Task: estimate the transition-state theory on HSE06-D3(BJ)//r2SCAN+rVV10 result for the reaction O-H* + MoCl5 → O-MoCl4* + HCl at a full inhibitor layer of butylphosphonic acid (bound by BuPO3H2 + OH* → PC4H10O3* + H2O; 3.3 per nm²), less one molecule per cell, on amorphous HfO2 with 6.7×10¹⁴ OH/cm² (1.19 nm² cell, gas at 10 Pa) (remark: not checked against measurements; from a constrained structure, not a true saddle; one patch of a glass that a learned potential made; with estimated vibrations).
Answer: activation energy of the reaction from the adsorbed state, from the local Arrhenius slope at 400 °C 0.46 eV, log10 of the forward rate constant from the adsorbed state (s⁻¹) at 400 °C 9.8 and log10 of the reactive sticking probability at 400 °C 0.0

Q: What does r2SCAN+rVV10//rev-vdW-DF2 give for a layer of adsorbed PF3 on silicon-terminated CoSi2 (111) (1.12 nm² cell) (remark: not checked against measurements; at best metastable in rev-vdW-DF2)?
A: The average E_ads at 5.4 adsorbates/nm², negative for exothermic adsorption is -1.03 eV.